Calculated properties

r2SCAN gives Ba$_2$PtAl$_2$ intermetallic in R$\bar{3}$m (remark: elastically unstable) a D$_{calc}$ of 5.22 g/cm³. r2SCAN predicts that lanthanum palladium gold germanide (La$_2$Pd$_4$AuGe$_3$) in P$\bar{4}$m2 has a D$_{calc}$ of 9.33 g/cm³. r2SCAN predicts that calcium titanate in R$\bar{3}$c has a D$_{calc}$ of 4.03 g/cm³. When CaTiO3 (perovskite, Pnma) is measured, the density is 4.01 g/cm³ (specific gravity). r²SCAN+rVV10 predicts that ordered SiTe$_{1.5}$S$_{0.5}$ in Cm (remark: elastically unstable) has a D$_{calc}$ of 3.96 g/cm³. r2SCAN predicts that Ti$_3$Rh$_4$Zn intermetallic in P4/mmm (remark: elastically unstable) has a D$_{calc}$ of 8.99 g/cm³. r2SCAN predicts that Cs3Yb(SO4)3 in Cc has a D$_{calc}$ of 3.97 g/cm³. In experiments on Cs3Yb(SO4)3 (rhombohedral, R3c), the density is 4.04 g/cm³ (pycnometry). r²SCAN+rVV10 predicts that C12H10AgN3O5 in C2 has a D$_{calc}$ of 2.08 g/cm³. r²SCAN+rVV10 gives Bi$_4$GeS$_7$ in Cm a D$_{calc}$ of 6.36 g/cm³. r²SCAN+U predicts that CaZn2MnF8 in I-4 (remark: elastically unstable) has a D$_{calc}$ of 4.34 g/cm³. r2SCAN predicts that NiPt$_5$Ag$_2$ intermetallic in I4/mmm has a D$_{calc}$ of 17 g/cm³. r2SCAN gives Ba(AsF$_6$)(BF$_4$) in Pnma a D$_{calc}$ of 3.44 g/cm³. r2SCAN gives erbium cobalt boride (Er$_3$Co$_{11}$B$_4$) in P6/mmm a D$_{calc}$ of 9.50 g/cm³. r2SCAN predicts that yttrium tantalate in P2$_1$/c has a D$_{calc}$ of 7.44 g/cm³. In the lab, YTaO4 (phase not stated) shows a density of 7.5 g/cm³ (Nb-activated phosphor). r2SCAN gives Al$_2$GeS$_4$ in Cccm a D$_{calc}$ of 2.89 g/cm³. r2SCAN predicts that AgGa$_3$Al$_4$ intermetallic in Imm2 has a D$_{calc}$ of 5.06 g/cm³. r2SCAN predicts that calcium palladium platinum boride (CaPdPt$_2$B) in P4/mmm (remark: elastically unstable) has a D$_{calc}$ of 11.6 g/cm³.